1. the reaction Ru(C2H5)Cp(CO)2* + O* → Ru(C2H5)(CO)2* + cyclo[CH(O)CHCHCHCH]* on Ru(0001): harmonic transition-state theory on RPBE//rev-vdW-DF2 (remark: only an estimate, as no saddle converged) log10 of the forward rate constant in site⁻¹ s⁻¹ at 200 °C and unit coverages -5.0, log10 of the forward rate constant in site⁻¹ s⁻¹ at 300 °C and unit coverages -1.6, log10 of the forward rate constant in site⁻¹ s⁻¹ at 400 °C and unit coverages 0.8, log10(k_rev/s⁻¹) at 300 °C, per site at unit coverages -2.3